DFT results

Calculations on HfRu(110)/MgMoN2(0001) with r2SCAN+rVV10 yield a shortest distance across of 2.78 Å and an interface dipole of 0.98 eV.
With r2SCAN+rVV10, we obtain for Pt3Te4(0001)/SrCO3(001) a shortest distance across of 3.22 Å and an interface dipole of 0.45 eV.